Within r2SCAN+rVV10, Sn2SeS (Pm) (3 + 3 superlattice) is found to have a density of 5.641 g/cm³, a mean distance to the nearest neighbour of 2.684 Å, a lattice constant a of 4.356 Å, a lattice constant b of 12.26 Å, a lattice constant c of 6.075 Å and a β of the conventional cell of 108.5 °. Within r2SCAN meta-GGA, tetragonal NbMoWAl intermetallic (P4/mmm) (1 + 1 superlattice) is found to have a density of 10.36 g/cm³, a mean distance to the nearest neighbour of 2.755 Å, a lattice constant a of 4.327 Å, a lattice constant c of 6.842 Å, a mean distance from W to its 14 nearest neighbours of 2.941 Å and a mean distance from Mo to its 14 nearest neighbours of 2.937 Å. Within DFT (PBEsol), orthorhombic MgFePdPt intermetallic (Pmmm) (2 + 2 superlattice) is found to have a density of 11.00 g/cm³, a mean distance to the nearest neighbour of 2.661 Å, a lattice constant a of 3.568 Å, a lattice constant b of 5.729 Å, a lattice constant c of 11.27 Å and a mean distance from Pt to its 12 nearest neighbours of 2.736 Å. Within r2SCAN meta-GGA, tetragonal Al6BiSbTe4 (P4/nmm) (2 + 2 superlattice) is found to have a density of 5.599 g/cm³, a mean distance to the nearest neighbour of 2.884 Å, a lattice constant a of 4.111 Å, a lattice constant c of 35.20 Å, a mean distance from Bi to its 6 nearest neighbours of 2.913 Å and a mean distance from Sb to its 6 nearest neighbours of 2.877 Å. orthorhombic Mg3ZnS2Te2 (Pmm2) was studied in HSE06 hybrid DFT, where its density equals 3.537 g/cm³, its mean distance to the nearest neighbour equals 2.514 Å, its lattice constant a equals 4.223 Å, its lattice constant b equals 8.545 Å, its lattice constant c equals 5.955 Å and its mean distance from S to its 4 nearest neighbours equals 2.482 Å. cubic lead tin oxide Pb3SnO (Pm-3m) was studied in r2SCAN meta-GGA, where its density equals 9.774 g/cm³, its mean distance to the nearest neighbour equals 2.732 Å, its lattice constant a equals 5.046 Å and its mean distance from Pb to its 2 nearest neighbours equals 2.523 Å. trigonal Ru3AsP (P3m1) (3 + 3 superlattice) was studied in r2SCAN meta-GGA, where its density equals 9.356 g/cm³, its mean distance to the nearest neighbour equals 2.368 Å, its lattice constant a equals 3.874 Å, its lattice constant c equals 16.76 Å, its mean distance from P to its 7 nearest neighbours equals 2.420 Å and its mean distance from As to its 7 nearest neighbours equals 2.468 Å. monoclinic KNaNbCl2Br4 (Cm) (1 + 1 superlattice) was studied in r2SCAN meta-GGA, where its density equals 3.414 g/cm³, its mean distance to the nearest neighbour equals 2.617 Å, its lattice constant a equals 12.15 Å, its lattice constant b equals 7.431 Å, its lattice constant c equals 7.256 Å and its β of the conventional cell equals 125.9 °. Within r2SCAN meta-GGA, tetragonal TaTi intermetallic (P4/mmm) (3 + 3 superlattice) is found to have a density of 10.80 g/cm³, a mean distance to the nearest neighbour of 2.830 Å, a lattice constant a of 3.360 Å, a lattice constant c of 9.353 Å, a mean distance from Ta to its 8 nearest neighbours of 2.866 Å and a mean distance from Ti to its 8 nearest neighbours of 2.817 Å. hexagonal yttrium nitride Y2N (P6_3mc) was studied in r2SCAN meta-GGA, where its density equals 5.037 g/cm³, its mean distance to the nearest neighbour equals 2.421 Å, its lattice constant a equals 3.516 Å, its lattice constant c equals 11.82 Å and its mean distance from Y to its 3 nearest neighbours equals 2.429 Å. Y5C (R-3m) was studied in r2SCAN meta-GGA, where its density equals 4.457 g/cm³, its mean distance to the nearest neighbour equals 3.030 Å, its lattice constant a equals 3.600 Å, its lattice constant c equals 45.45 Å and its mean distance from C to its 6 nearest neighbours equals 2.478 Å. Within r2SCAN meta-GGA, tetragonal zirconium tantalum bismuth antimonide Zr4Ta2BiSb (P4/mmm) (2 + 2 superlattice) is found to have a density of 10.22 g/cm³, a mean distance to the nearest neighbour of 3.037 Å, a lattice constant a of 3.667 Å, a lattice constant c of 25.56 Å, a mean distance from Sb to its 10 nearest neighbours of 3.059 Å and a mean distance from Bi to its 10 nearest neighbours of 3.120 Å. rhombohedral AlGaB2N3Sb (R3m) (2 + 2 superlattice) was studied in r2SCAN+rVV10, where its density equals 5.104 g/cm³, its mean distance to the nearest neighbour equals 1.789 Å, its lattice constant a equals 2.851 Å, its lattice constant c equals 78.20 Å, its mean distance from Ga to its nearest neighbour equals 1.928 Å and its mean distance from Al to its nearest neighbour equals 1.855 Å. Fe4InGa (P-3m1) (1 + 1 superlattice) was studied in DFT (PBEsol), where its density equals 8.712 g/cm³, its mean distance to the nearest neighbour equals 2.496 Å, its lattice constant a equals 4.112 Å, its lattice constant c equals 5.309 Å, its mean distance from In to its 14 nearest neighbours equals 2.761 Å and its mean distance from Ga to its 14 nearest neighbours equals 2.685 Å. tetragonal CrFeNi8 intermetallic (P4/m) (1 + 1 superlattice) was studied in r2SCAN meta-GGA, where its density equals 8.774 g/cm³, its mean distance to the nearest neighbour equals 2.458 Å, its lattice constant a equals 5.558 Å, its lattice constant c equals 3.537 Å, its mean distance from Cr to its 12 nearest neighbours equals 2.509 Å and its mean distance from Fe to its 12 nearest neighbours equals 2.485 Å. Within r2SCAN meta-GGA, monoclinic SnSi2Ge2C (Pm) (1 + 1 superlattice) is found to have a density of 4.786 g/cm³, a mean distance to the nearest neighbour of 2.165 Å, a lattice constant a of 5.395 Å, a lattice constant b of 3.734 Å, a lattice constant c of 11.44 Å and a β of the conventional cell of 90.55 °.